We ran r2SCAN on GaHgSbTe (#160) and found that its lattice constant a is 4.453 Å, its length of lattice vector c is 22.31 Å, its crystallographic density Dx is 6.758 g/cm³, its nearest-neighbor distance averaged over all atoms is 2.684 Å and its smallest interatomic separation is 2.652 Å. When a Rh5Ir4(110) slab (#139) (d_slab = 11.4 Å) is calculated with LDA, the calculated energy gap is 0.0 eV. When a GaAg2BO4(100) slab (#82) (d_slab = 9.7 Å) is calculated with HSE06, the calculated direct band gap is 2.457 eV. We ran r2SCAN on the neutral V_Si defect (next to 3 Au) in CuAuY2Si2 (#187) (24-atom simulation cell, with respect to the elemental phases) and found that its formation enthalpy is 2.0 eV. We ran HISS on Ge8Sn4SeSTe10 (Cm) (remark: doubtful: the cells may differ in a second way, such as a distortion that only some of them made, so their differences needn't come from the stated change) and found that its effective mass of electrons is 0.15 m₀. When SnMg2Ge3O6 (#8) is calculated with r2SCAN, the average bond length from Sn to its 4 closest atoms is 2.211 Å and the average bond length from Ge to its 4 closest atoms is 2.023 Å. We ran LDA on a sheet of Ge2O3 (R-3) (1 layer) (remark: doubtful: it includes the strain energy of another functional's geometry) and found that its formation energy per atom is -1.7 eV/atom. We ran PBEsol on MgLaIrSi2 (I-4m2) and found that its atomic volume is 18 Å³/atom.